DFT results

With DFT-PBEsol, we obtain for the band of the Si-H stretch of SiH bonded to three Si (one mode per cell) at the reacting site after the step SiH2Cl2(g) → SiHCl2* + H* (at an adatom and the nearest rest atom (bare Si and bare Si)) on clean Si(111) surface in its 2×2 reconstruction with adatoms (cell area 1.5 nm²) (remark: the product may have lower forms) a mean length of the stretching bonds of 1.506 Å.
With DFT-PBEsol, we obtain for the band of the O-H stretch of OH bonded to Hf (one mode per cell) at the reacting site after the step O-HfI3* + H2O → O-HfI2(OH)* + HI (earlier: HfI4 binds at O-H and loses I as HI) on α-cristobalite SiO2(101) surface with 4.9 single silanol groups per nm² (cell area 1.6 nm²) (remark: the product may have lower forms) a mean length of the stretching bonds of 0.973 Å.
Calculations on the band of the Al-O stretch of O bonded to Al and two Zn (mixed with the skeletal bend at Zn bonded to four O; one mode per cell) at the reacting site before the step O-H* + O-AlCl2* → (O)2AlCl* + HCl (earlier: AlCl3 monomer binds at O-H and loses Cl as HCl) on amorphous InGaZnO4 slab bearing 6.9 OH per square nanometer of surface (cell area 1.2 nm²) with rev-vdW-DF2 (remark: one small patch, and a learned potential made the glass; other bonds also changed, which the equation doesn't show) yield a mean length of the stretching bonds of 1.742 Å.
With rev-vdW-DF2, we obtain for the band of the Si-Cl stretch of Cl bonded to Ir and Si (mixed with the symmetric Ir-Si stretch of SiH bonded to Cl and two Ir; the higher in wavenumber of 2 such; one mode per cell) at the reacting site before the step SiH2Cl* → SiH2* + Cl* (earlier: SiH2Cl2 dissociates at its bond to Cl) on pristine Ir(111) (cell area 1.0 nm²) (remark: one H had left the Si atom beforehand, which the equation doesn't show) a mean length of the stretching bonds of 2.148 Å.
Calculations on the band of the Ge-N stretch of N bonded to two C and Ge (one mode per cell) at the reacting site after the step Hf(NMe2)4 → Hf(NMe2)3* + NMe2* on Ge(100)-p(2×2) (clean, buckled dimers) (cell area 1.3 nm²) with r2SCAN+rVV10 (remark: the product may have lower forms) yield a mean length of the stretching bonds of 1.883 Å, a Cartesian force constant between the bond's two atoms (along the bond) of 13.2 eV/Å² and a share of the named motion in the band of 41 %.
With r2SCAN+rVV10, we obtain for the band of the antisymmetric N-C stretch of CH3 bonded to N (mixed with the rock of CH3 bonded to N; one mode per cell) at the reacting site before the step NMe2* → NMe* + CH3* (earlier: NMe2 is adsorbed alone) on pristine Ru(0001) (cell area 1.0 nm²) a mean length of the stretching bonds of 1.464 Å, a Cartesian force constant between the bond's two atoms (along the bond) of 18.3 eV/Å² and a share of the named motion in the band of 62 %.
With DFT-PBEsol, we obtain for the band of the antisymmetric N-H stretch of hydrogen-bonded NH2 bonded to Ru and Si (one mode per cell) at the reacting site after the step Ru(dmbd)(CO)3 → Ru(dmbd)(CO)2* + CO (dmbd = 2,3-dimethylbutadiene) on (0001)-oriented β-Si3N4 with 6.0 NH2 and 6.0 NH surface species per nm² (cell area 1.5 nm²) (remark: the product may have lower forms) a mean length of the stretching bonds of 1.030 Å.
With r2SCAN+rVV10, we obtain for the band of the Al-F stretch of F bonded to Al (one mode per cell) at the reacting site after the step MoF6 → MoF5* + F* on pristine α-Al2O3(0001) (cell area 1.4 nm²) (remark: the product may have lower forms) a mean length of the stretching bonds of 1.667 Å and a Cartesian force constant between the bond's two atoms (along the bond) of 24.2 eV/Å².
Calculations on the band of the symmetric W-C stretch of C bonded to O and three W (mixed with the skeletal bend at C bonded to O and three W; one mode per cell) at the reacting site after the step Ru(dmbd)(CO)3 → Ru(dmbd)(CO)2* + CO* (dmbd = 2,3-dimethylbutadiene) on pristine W(110) (cell area 1.1 nm²) with rev-vdW-DF2 (remark: the product may have lower forms) yield a mean length of the stretching bonds of 2.149 Å.